formula	symmetry	theory	correlation part of the cohesive energy [eV atom⁻¹]
TlAgMoS4	I-4, No. 82	derived from AFQMC on cohesion (with the RPA's size correction)	2.55
CuAu-ordered copper gallium diselenide	-	derived from AFQMC on cohesion (with the RPA's size correction)	1.65
HgMoSe2	P-6m2	derived from AFQMC on cohesion (with the RPA's size correction)	3.36
wulfenite (lead molybdate)	-	derived from AFQMC on cohesion (with the RPA's size correction)	3.12
Au3BO4	C2	derived from AFQMC on cohesion (with the RPA's size correction)	2.18
Cu4ZnS3	C2, No. 5	derived from AFQMC on cohesion (with the RPA's size correction)	1.80
MoAuGeP3	R3m, No. 160	derived from AFQMC on cohesion (with the RPA's size correction)	3.08